DFT results

Calculations on gaseous [AlMe2Cl]2 (name: chlorodimethylaluminium dimer) with ωB97M-V without VV10//ωB97X-D3(BJ) (remark: not checked against measurements) yield a static electronic polarizability (α_xx + α_yy + α_zz)/3 of 18.9 Å3.

With hybrid DFT (HSE06), we obtain for the point defect Cu_i in rhombohedral LiNbO3 (space group #161) (remark: a lower state may be missing; less sure for a partly filled d or f shell; the host's gap is unsure; the guest may have taken a host atom's site; this method missed its lab check) a (2+/3+) charge transition level above the VBM of 1.49 eV, a (2+/3+) charge transition level below the CBM of 3.74 eV, a (1+/2+) charge transition level above the VBM of 3.13 eV, a (1+/2+) charge transition level below the CBM of 2.10 eV, a (0/1+) charge transition level above the VBM of 4.50 eV and a donor ionization energy (0/1+) of 0.73 eV.